Calculations on a surface Ti atom (bonded to 6 O; 1.5 Å below the adsorbate-free surface's top heavy atom; Ti-O 1.83 to 2.18 Å) beside intact adsorbed ZrCl4 on hydroxylated anatase TiO2(001), with 4.7 terminal OH per nm² (coverage 0.78 per nm²) with PBEsol ΔSCF on r²SCAN+rVV10 geometries (remark: its lab check passed, but had no case like this; the real surface's full reconstruction is left out; less sure, as electrons probably drifted into a level that the hole pulls down; less sure for a transition metal in a compound) yield a Ti 2p3/2 relative binding energy (substrate line set to zero) of -0.02 eV.

Calculations on the band of the symmetric Hf-O stretch of OH bonded to two Hf (mixed with the Hf-O stretch of OH bonded to Hf; one mode per cell) at the reacting site before the step O-H* + HfCl4 → O-HfCl3* + HCl on OH-terminated amorphous HfO2 (6.7 OH nm⁻²) (cell area 1.2 nm²) with rev-vdW-DF2 (remark: not checked against measurements; one small patch, and a learned potential made the glass; less sure, as it couples to atoms that were held) yield an IR intensity per cell with the field normal to the surface of 17 km/mol.

With hybrid DFT (HSE06), we obtain for interstitial W in ferroelectric LiNbO3 (space group R3c) (remark: a lower state may be missing; spin-orbit coupling matters here, and is left out; less sure for a partly filled d or f shell; the host's gap is unsure; the guest may have taken a host atom's site; this method missed its lab check) a (2+/0) transition level above the valence band of 4.12 eV and a (2+/0) transition level below the conduction band of 1.01 eV.

With r²SCAN with HSE06 band edges, we obtain for Ru on Zn's site in MgZnO2 (space group Pmc21) (an ordered alloy, in the growth that favours it most, with chemical potentials relative to the elements of 0 eV for Ru and -1.49 eV for Zn) (remark: the host itself is unstable; the chemical potentials are unsure; an unsure finite-size correction; not checked against measurements) a defect formation energy at the valence band maximum (q = +3) of -2.42 eV.

With hybrid DFT (HSE06), we obtain for Li on Al's site next to Ti on Al's site in wurtzite AlN (space group P63mc) (charge 0, spin 1/2, about Cs symmetry, nucleus: N with 4 Al at 1.89 to 1.90 Å, 2.89 Å from the atom with the most spin) an atomic p spin population ρp (PAW sphere) of 0.032 electrons.

Calculations on [Fe(C2H8N2)(OH)(H2O)3]+ in aqueous media (distorted octahedral, quintet, ligand bound by 2 amine N; ligand, in any protonation state: ethylenediamine) with B3LYP-D4/C-PCM with no outer waters yield an internuclear distance between the most positively charged H and the O bonded to it of 0.970 angstrom, a zero-point energy of 518.9 kJ/mol and a coordination number of Fe of 6.

Calculations on Co substituting for Al at the NiAl(110)/Si-terminated 3C-SiC(111) coincidence interface (area per solute 1.16 nm², supercell with 10:14 surface cells, rotation angle 10.9°, in-plane strains in SiC of 1.4% and -0.6%) with DFT (r2SCAN) (remark: not checked against measurements; an idealized interface, with no sites tried inside the SiC) yield an EFS^seg, bulk NiAl substitutional site to NiAl fracture surface (negative if bound) of -0.03 eV.

Calculations on the reaction Ir(MeCp)(cod)(g) + 51/10 N2H4(g) → Ir(s) + 51/5 HCN(g) + 7 H2(g) + 19/5 CH4(g) (cod: 1,5-cyclooctadiene) with rev-vdW-DF2 (remark: this method missed its lab check, putting depositions too far uphill) yield an electronic reaction energy ΔEr of 8.29 eV, a ΔrG at 200 °C, pi = 1 bar for every gas of -4.91 eV, a ΔrG at 300 °C, pi = 1 bar for every gas of -7.12 eV and a ΔrG at 400 °C, pi = 1 bar for every gas of -9.35 eV.

Calculations on Cs adatom on a free-standing 1T-PtS2 monolayer with a nearest-neighbour S divacancy across the layer, one vacancy in the top and one in the bottom face with HSE06+rVV10 on r²SCAN+rVV10 geometries (remark: not checked against measurements; the empty opening is metastable) yield a through-plane migration barrier across the sheet from the landing site of 4.44 eV.

With r²SCAN on r²SCAN+rVV10 geometries, we obtain for a C atom (in C2H5N; bonded to 3 H and N) of reacted SiMe2(NMe2)2 (split into C4H12NSi (on Ta), C2H5N (on Ta) and H (on Ta)) on adsorbate-free Ta(110) (adsorption density 0.81 nm⁻²) (remark: other products may be lower) a Bader effective charge of carbon in the ground state of 0.33 e, an atoms-in-molecules (AIM) charge on C with the core vacancy present and its charge counted of -0.81 e and an extra electrons in the adsorbate's Bader volumes with the core hole relative to the ground state (overestimate of charge transfer) of 0.56.

Calculations on InN (P63mc) with S on 6.25% of the N sites (2.0×10²¹ cm⁻³) (periodic array of neutral dopants, at the undoped r2SCAN lattice, no spin-orbit coupling) with LAK on r²SCAN geometries (remark: the same calculation in HSE06 missed its lab check) yield a computed ΔEg on doping (host-like band edges) of 0.042 eV.

With rev-vdW-DF2, we obtain for the reaction Ti(CH3)Cl* → TiCl* + CH3* on Si/Ti-terminated C54-TiSi2(131) (axes a < b < c) (remark: this method puts whole depositions too far uphill) a ΔE of reaction with adsorbates at infinite separation of 0.83 eV.